Calculated properties

crystal	system	functional	remark	result
TaCl5 → N2H4 thermal ALD cycle for TaN on N-terminated ε-TaN(10-11)	doses: 10 Pa for 2 s then 100 Pa for 10 s, with 5 s purges	a mean-field microkinetic model on rev-vdW-DF2 (worse than guessing on published processes)	this model missed its lab check; the model lacks some of a nitride's states, so a lack of growth may be false; no growth of TaN; that may be false, as this functional puts deposition too far uphill; the amount may depend on the film's assumed reach	net N GPC at 200 °C 0.00 atoms/nm²; net Ta GPC at 200 °C 0.00 atoms/nm²
thermal ALD of TiN on N/Ti-terminated TiN(100) from Ti(CH3)Cl3, then NH3, then H2	doses: 10 Pa for 2 s then 100 Pa for 10 s then 100 Pa for 10 s, with 5 s purges	a mean-field microkinetic model on rev-vdW-DF2 (worse than guessing on published processes)	this model missed its lab check; the model lacks some of a nitride's states, so a lack of growth may be false; growth from the precursor alone may be false; the model has no sink for the precursor's carbon, so any that stays limits growth; by-products leave only because the model's crowding weakens their binding; self-limited growth	net N GPC at 400 °C 1.3 atoms/nm²; net Ti GPC at 400 °C 1.3 atoms/nm²